[r2SCAN meta-GGA] O vacancy holding one H in amorphous In-Ga oxide (In:Ga = 2:1), charge -1, with H bonded to Ga at 1.75 Å, Ga at 1.79 Å, and 2.43 Å from the nearest O (remark: a learned potential made the glass; this method's wavenumbers just missed their lab check): highest harmonic wavenumber of H = 1476 cm-1, Bader charge of H = -0.51 e
[r2SCAN meta-GGA] H interstitial defect in a low-density amorphous InGaZnO4 network (5.53 g cm⁻³), charge -1, with H bonded to Ga at 1.61 Å, Zn at 1.71 Å, and 2.35 Å from the nearest O (remark: a learned potential made the glass; this method's wavenumbers just missed their lab check): highest harmonic wavenumber of H = 1865 cm-1, Bader charge of H = -0.44 e
[r2SCAN meta-GGA] amorphous gallium zinc oxide (Ga:Zn = 1:2 in atomic ratio) with interstitial hydrogen, charge -1, with H bonded to Ga at 1.54 Å, and 2.44 Å from the nearest O (remark: a learned potential made the glass; this method's wavenumbers just missed their lab check): highest harmonic wavenumber of H = 1969 cm-1, Bader charge of H = -0.37 e
[r2SCAN meta-GGA] interstitial H in amorphous In-Ga-Zn oxide (In:Ga:Zn = 1:3:6), charge -1, with H bonded to Zn at 1.56 Å, and 2.62 Å from the nearest O (remark: a learned potential made the glass; this method's wavenumbers just missed their lab check): highest harmonic wavenumber of H = 1759 cm-1, Bader charge of H = -0.41 e